Simulation summary

r²SCAN+rVV10 predicts that O2 adsorbate on a hydroxylated Y2O3(111) surface (bixbyite structure) with a bridging OH coverage of 3.1 per nm² (0.52 intact molecules per nm²) (remark: the gap nearly closes, so it's sensitive to the cell and method) has a shortest bond from adsorbate O to surface Y of 2.83 Å and a largest change in O-O bond length on adsorption of 0.011 Å.